Simulation summary

Q: What does vdW-DF3-opt2 give for Ge substituting for Ga (site 1 of 3) in Ca2Pt3InGa4 (C222) (1 in 12) (remark: doubtful: it includes the strain energy of another functional's geometry)?
A: The substitutional energy is 0.3 eV.